Calculated properties

When a (11-20)-oriented surface of Ag3Cu intermetallic (R-3m, No. 166) (d_slab = 5.6 Å) is calculated with MACE-MPA-0 (machine-learned potential), the γ_surf is 0.9 J/m^2.